non-crystalline Ga-Zn oxide of metal composition Ga:Zn = 2:1, Ga atom (bonded to 5 O; 3.54 Å from the defect) at interstitial H (charge -1; as H on metal; nearest metals Zn at 1.7 Å, Ga at 1.7 Å, Ga at 2.8 Å, Ga at 3.0 Å and Ga at 3.4 Å) / DFT-r2SCAN (remark: not checked against measurements; a learned potential made the glass; usually not the lowest form at this charge; without the cell's charged background, about 0.2 eV higher per unit of positive charge; with the core hole its sign may differ) / Ga 1s binding energy shift in the initial-state approximation, relative to the Ga mean in the pristine film: -0.23 eV / Ga 1s binding energy shift in the initial-state approximation, relative to the same atom without the defect: -0.06 eV
am-Ga2O3, Ga atom (bonded to 5 O; 2.44 Å from the defect) at an O vacancy holding two H (charge +2; as one H on metal and a hydroxyl; the missing O was bonded to 3 Ga; nearest metals Ga at 1.9 Å, Ga at 2.3 Å, Ga at 2.5 Å, Ga at 2.7 Å and Ga at 2.9 Å) / DFT-r2SCAN (remark: not checked against measurements; a learned potential made the glass; without the cell's charged background, about 0.2 eV higher per unit of positive charge; with the core hole its sign may differ) / Ga 1s binding energy shift in the initial-state approximation, relative to the Ga mean in the pristine film: 0.28 eV / Ga 1s binding energy shift in the initial-state approximation, relative to the same atom without the defect: 0.38 eV
non-crystalline Ga-Zn oxide of metal composition Ga:Zn = 1:1, Ga atom (bonded to 5 O; 2.46 Å from the defect) at interstitial H (charge -1; as a hydroxyl; nearest metals Zn at 2.2 Å, Zn at 2.4 Å, Ga at 2.5 Å, Ga at 3.0 Å and Ga at 3.0 Å) / DFT-r2SCAN (remark: not checked against measurements; a learned potential made the glass; metals trap two of the electrons; includes a lasting rearrangement of the glass; without the cell's charged background, about 0.2 eV higher per unit of positive charge; with the core hole its sign may differ) / Ga 1s binding energy shift in the initial-state approximation, relative to the Ga mean in the pristine film: 0.28 eV / Ga 1s binding energy shift in the initial-state approximation, relative to the same atom without the defect: 0.27 eV
amorphous multicomponent oxide with In, Ga and Zn cations in a mole ratio of 1:4:1, Ga atom (bonded to 6 O; 3.73 Å from the defect) at an O vacancy (charge 0; the missing O was bonded to 1 In, 2 Ga and 1 Zn; nearest metals Ga at 1.5 Å, Zn at 1.8 Å, In at 2.3 Å, Ga at 2.8 Å and Zn at 3.1 Å) / DFT-r2SCAN (remark: not checked against measurements; a learned potential made the glass; with the core hole its sign may differ) / Ga 1s binding energy shift in the initial-state approximation, relative to the Ga mean in the pristine film: -0.01 eV / Ga 1s binding energy shift in the initial-state approximation, relative to the same atom without the defect: 0.03 eV
amorphous multicomponent oxide with In, Ga and Zn cations in a mole ratio of 3:2:1, Ga atom (bonded to 4 O; 3.24 Å from the defect) at an O vacancy (charge 0; the missing O was bonded to 1 In, 1 Ga and 1 Zn; nearest metals Zn at 1.6 Å, Ga at 1.6 Å, In at 2.2 Å, Ga at 3.2 Å and Ga at 3.7 Å) / DFT-r2SCAN (remark: not checked against measurements; a learned potential made the glass; with the core hole its sign may differ) / Ga 1s binding energy shift in the initial-state approximation, relative to the Ga mean in the pristine film: 0.04 eV / Ga 1s binding energy shift in the initial-state approximation, relative to the same atom without the defect: -0.24 eV
non-crystalline In-Ga oxide of metal composition In:Ga = 2:1, Ga atom (bonded to 5 O; 2.95 Å from the defect) at interstitial H (charge -1; as H on metal; nearest metals In at 2.0 Å, In at 2.0 Å, Ga at 3.0 Å, Ga at 3.2 Å and In at 3.5 Å) / DFT-r2SCAN (remark: not checked against measurements; a learned potential made the glass; usually not the lowest form at this charge; includes a lasting rearrangement of the glass; without the cell's charged background, about 0.2 eV higher per unit of positive charge; with the core hole its sign may differ) / Ga 1s binding energy shift in the initial-state approximation, relative to the Ga mean in the pristine film: 0.07 eV / Ga 1s binding energy shift in the initial-state approximation, relative to the same atom without the defect: 0.22 eV
non-crystalline Ga-Zn oxide of metal composition Ga:Zn = 5:1, Ga atom (bonded to 4 O; to 5 O without the defect; 2.71 Å from the defect) at interstitial H (charge -1; as H on metal; nearest metals Ga at 1.6 Å, Ga at 2.6 Å, Ga at 2.7 Å, Ga at 2.8 Å and Zn at 2.9 Å) / DFT-r2SCAN (remark: not checked against measurements; a learned potential made the glass; usually not the lowest form at this charge; without the cell's charged background, about 0.2 eV higher per unit of positive charge; with the core hole its sign may differ) / Ga 1s binding energy shift in the initial-state approximation, relative to the Ga mean in the pristine film: 0.63 eV / Ga 1s binding energy shift in the initial-state approximation, relative to the same atom without the defect: 0.54 eV
amorphous multicomponent oxide with In, Ga and Zn cations in a mole ratio of 2:3:1, Ga atom (bonded to 4 O; 3.24 Å from the defect) at an O vacancy (charge +2; the missing O was bonded to 1 In and 2 Ga; nearest metals Ga at 1.9 Å, Ga at 2.3 Å, In at 2.5 Å, In at 3.0 Å and Ga at 3.2 Å) / DFT-r2SCAN (remark: not checked against measurements; a learned potential made the glass; without the cell's charged background, about 0.2 eV higher per unit of positive charge; with the core hole its sign may differ) / Ga 1s binding energy shift in the initial-state approximation, relative to the Ga mean in the pristine film: 0.18 eV / Ga 1s binding energy shift in the initial-state approximation, relative to the same atom without the defect: 0.25 eV
non-crystalline In-Ga oxide of metal composition In:Ga = 1:2, Ga atom (bonded to 4 O; to 5 O without the defect; 3.68 Å from the defect) at interstitial H (charge -1; as H on metal; nearest metals Ga at 1.6 Å, In at 2.5 Å, Ga at 2.7 Å, Ga at 2.8 Å and In at 3.5 Å) / DFT-r2SCAN (remark: not checked against measurements; a learned potential made the glass; usually not the lowest form at this charge; includes a lasting rearrangement of the glass; without the cell's charged background, about 0.2 eV higher per unit of positive charge; with the core hole its sign may differ) / Ga 1s binding energy shift in the initial-state approximation, relative to the Ga mean in the pristine film: 0.09 eV / Ga 1s binding energy shift in the initial-state approximation, relative to the same atom without the defect: -0.07 eV
amorphous multicomponent oxide with In, Ga and Zn cations in a mole ratio of 1:2:1, Ga atom (neighbours O at 1.80, 1.84 and 1.92 Å; H at 1.59 Å; nearest metal Ga at 2.79 Å; 1.59 Å from the defect) at an O vacancy holding one H (charge -1; as H on metal; the missing O was bonded to 1 In and 2 Ga; nearest metals Ga at 1.9 Å, In at 2.0 Å, Ga at 2.5 Å, Zn at 2.7 Å and In at 3.1 Å) / DFT-r2SCAN (remark: not checked against measurements; a learned potential made the glass; metals trap two of the electrons, and in HSE06 such forms are almost never as stable as charge +1; includes a lasting rearrangement of the glass; without the cell's charged background, about 0.2 eV higher per unit of positive charge; with the core hole its sign may differ) / Ga 1s binding energy shift in the initial-state approximation, relative to the Ga mean in the pristine film: 0.39 eV / Ga 1s binding energy shift in the initial-state approximation, relative to the same atom without the defect: 0.17 eV
amorphous multicomponent oxide with In, Ga and Zn cations in a mole ratio of 1:1:2, Ga atom (bonded to 4 O; 3.69 Å from the defect) at an O vacancy holding two H (charge +2; as one H on metal and a hydroxyl; the missing O was bonded to 1 In, 1 Ga and 2 Zn; nearest metals Zn at 2.0 Å, Zn at 2.0 Å, In at 2.2 Å, Ga at 2.4 Å and Zn at 3.4 Å) / DFT-r2SCAN (remark: not checked against measurements; a learned potential made the glass; without the cell's charged background, about 0.2 eV higher per unit of positive charge; with the core hole its sign may differ) / Ga 1s binding energy shift in the initial-state approximation, relative to the Ga mean in the pristine film: 0.16 eV / Ga 1s binding energy shift in the initial-state approximation, relative to the same atom without the defect: 0.12 eV
non-crystalline In-Ga oxide of metal composition In:Ga = 1:5, Ga atom (with a share of the trapped electrons; neighbours O at 1.88, 1.97 and 1.99 Å; nearest metal Ga at 2.63 Å; 1.53 Å from the defect) at an O vacancy (charge 0; the missing O was bonded to 3 Ga; nearest metals Ga at 1.5 Å, Ga at 1.7 Å, Ga at 1.9 Å, Ga at 3.6 Å and Ga at 3.6 Å) / DFT-r2SCAN (remark: not checked against measurements; a learned potential made the glass; with the core hole its sign may differ) / Ga 1s binding energy shift in the initial-state approximation, relative to the Ga mean in the pristine film: 0.15 eV / Ga 1s binding energy shift in the initial-state approximation, relative to the same atom without the defect: -0.17 eV